Computed values

[r2SCAN] titanium manganese nitride (TiMnN) in I4̄m2: calculated band-gap energy = 0.00 eV
[PBE] lutetium scandium aluminum oxide (Lu₂ScAlO₆) in I4/m: calculated band-gap energy = 3.70 eV